Computed values

| Formula | Symmetry | System | Functional | Remark | Result |
|---|---|---|---|---|---|
| PtMo<sub>3</sub>SeS<sub>3</sub>Te<sub>4</sub> | R3m | - | DFT-PBEsol | - | density of states N(E) averaged over approximately E<sub>F</sub> ± 0.4 eV 0.361 states/eV per atom; mixing energy relative to Mo<sub>3</sub>PtS<sub>4</sub>Te<sub>4</sub> and Mo<sub>3</sub>PtSe<sub>4</sub>Te<sub>4</sub> in the R3m structure 10.02 meV/atom |
| Sc2CrC2 | C2/m | Lu substituting for Sc (4-fold site), 1 in 12 | DFT (r2SCAN) | - | ΔE<sub>sub</sub> 0.22 eV |
| Na3Li3ZnNi2O6 | P31m | - | DFT (r2SCAN) | - | enthalpy of formation -1.53 eV atom⁻¹ |
| GST124 | R3m | 2D form, 1L nanosheet | DFT (LDA) | - | calculated minimum direct band gap 0.550 eV |
| SrAuBi | P63mc | (11-20) surface, 7.2 Å film | DFT-PBEsol | - | surface energy σ 0.68 J/m2 |
| shandite-type Tl<sub>2</sub>Pd<sub>3</sub>S<sub>2</sub> | - | neutral S antisite on the Tl site (6-fold site), 28-atom simulation cell | DFT (r2SCAN) | - | density of states N(E) averaged over approximately E<sub>F</sub> ± 0.4 eV 0.523 states/eV per atom |
| InSr<sub>2</sub>SbO<sub>6</sub> | C2/m | - | DFT (r2SCAN) | - | a 9.905 Å; length of lattice vector b 5.730 Å; unit-cell parameter c 5.787 Å |
| GaIn<sub>3</sub>Sb<sub>4</sub> | Pm-3m | - | SevenNet-0 (machine-learned potential) | - | enthalpy of formation 0.01 eV atom⁻¹ |
| GaZnTiHf (1 0 0) | I-4m2 | film 8.2 angstroms in thickness | DFT (r2SCAN) | - | workfunction 4.04 eV |
| Sn<sub>4</sub>Mg<sub>2</sub>Sr | P-1 | neutral Mg-site vacancy, 28-atom simulation cell | DFT (r2SCAN) | - | average outward movement of the atoms coordinating the defect site -0.020 Å; displacement d<sub>max</sub> of the most displaced host atom 0.290 Å |
| GaZnHf<sub>4</sub>N<sub>2</sub> | P-6m2 | neutral Hf-site vacancy (site 2 of 2), 32-atom host supercell, chemical potentials taken from the elemental phases | vdW-DF3-opt1 | doubtful: it includes the strain energy of another functional's geometry | energy of formation 3.53 eV |
| Zr<sub>3</sub>PbO<sub>7</sub> | P2<sub>1</sub>/m | - | DFT (r2SCAN) | - | enthalpy of formation -3.29 eV atom⁻¹ |
| NbTi (1 1 0) | I4/mmm | film 14.7 angstroms in thickness | HISS | - | density of states N(E) averaged over approximately E<sub>F</sub> ± 0.2 eV 1.169 states/eV per atom |
| GaZnMg | C2/m | - | DFT (LDA) | doubtful: it includes the strain energy of another functional's geometry | enthalpy of formation -0.09 eV atom⁻¹ |
| Zn<sub>3</sub>SrBa<sub>2</sub>O<sub>6</sub> | C2 | - | r2SCANh | doubtful: it includes the strain energy of another functional's geometry | mixing energy relative to BaZnO<sub>2</sub> and SrZnO<sub>2</sub> in the P3121 structure 1.750 meV/atom |
| Ni9Sn2Sb | P4/mmm | Pt substituting for Ni (site 4 of 4), 1 in 36 | MACE-MPA-0 (machine-learned potential) | - | ΔE<sub>sub</sub> -0.14 eV |
| Ga<sub>4</sub>Ir<sub>2</sub>Sc (0001) | R-3m | film 20.7 angstroms in thickness | vdW-DF-cx | doubtful: it includes the strain energy of another functional's geometry | surface energy σ 1.63 J/m2 |
| Ir<sub>2</sub>CaBaN<sub>2</sub> | P-4m2 | neutral interstitial N, 24-atom simulation cell | DFT (LDA) | doubtful | density of states N(E) averaged over approximately E<sub>F</sub> ± 0.4 eV 0.357 states/eV per atom |
| PtSbAs (0 0 1) | P2<sub>1</sub>3 | film 12.4 angstroms in thickness | N12-SX | - | ionization energy 4.90 eV |
| WC-type molybdenum mononitride | P-6m2 | Mg incorporated on the Mo sublattice, 1 in every 27 substituted | DFT-PBEsol | doubtful | ΔE<sub>sub</sub> -1.35 eV |
| Zr<sub>5</sub>CaN<sub>6</sub> (0 1 0) | C2/m | film 4.9 angstroms in thickness | r2SCAN+SOC | doubtful | density of states N(E) averaged over approximately E<sub>F</sub> ± 0.2 eV 0.349 states/eV per atom |
| InRh<sub>2</sub>Fe (1 1 0) | Fm-3m | film 8.7 angstroms in thickness | hybrid DFT (HSE06) | - | workfunction 4.40 eV |
| Nb<sub>3</sub>TaHf<sub>4</sub>N<sub>8</sub> | Pm | W incorporated on the Hf sublattice (site 3 of 4), 1 in every 8 substituted | SG4 | doubtful: it includes the strain energy of another functional's geometry | ΔE<sub>sub</sub> 3.18 eV |
| CoAuF<sub>6</sub> | P-1 | - | DFT-PBEsol | - | calculated band-gap energy 0.53 eV |
| NiPt<sub>6</sub>Co<sub>2</sub> (0 1 0) | Fmmm | film 16.8 angstroms in thickness | EAM (force field) | - | surface energy σ 2.52 J/m2 |
| AlAu<sub>2</sub>Zr (10-10) | P6<sub>3</sub>/mmc | film 11.5 angstroms in thickness | DFT (r2SCAN) | - | mean distance to the closest neighbouring atom 2.688 Å; film thickness (nucleus to nucleus) 9.950 Å; minimum atomic pair distance r<sub>min</sub> 2.569 Å |
| HgCd<sub>5</sub>S<sub>4</sub>Te<sub>2</sub> | P1 | Cl incorporated on the S sublattice (site 3 of 4), 1 in every 16 substituted | PET-OMAD-S+D3(BJ) (machine-learned potential) | - | ΔE<sub>sub</sub> 0.01 eV |
| Ga<sub>8</sub>SeS<sub>7</sub> | Cm | - | BLYP+D3(BJ) | doubtful: it includes the strain energy of another functional's geometry | mixing energy relative to GaSe and GaS in the P-6m2 structure 4.648 meV/atom |
| HgCd<sub>4</sub>SSe<sub>4</sub> | Imm2 | neutral Cd-site vacancy (site 2 of 4), 30-atom host supercell, chemical potentials taken from the elemental phases | r2SCAN+rVV10 | - | energy of formation 3.97 eV |
| Ga<sub>7</sub>InTeSe<sub>7</sub> | P1 | neutral Se-site vacancy (site 5 of 7), 32-atom simulation cell | GW (G₀W₀@r2SCAN) | - | calculated largest eigenvalue gap in the neighborhood of the Fermi level 0.817 eV; calculated HOMO-LUMO gap 0.817 eV |
| Ga3Al2N3P2 | R3m | (11-20) surface, 6.8 Å film | EV93 | - | ionization energy 4.83 eV |
| Al<sub>5</sub>CuTi<sub>4</sub> | P3m1 | neutral Al-site vacancy (site 5 of 5), 40-atom simulation cell | DFT (r2SCAN) | - | density of states N(E) averaged over approximately E<sub>F</sub> ± 0.4 eV 0.712 states/eV per atom |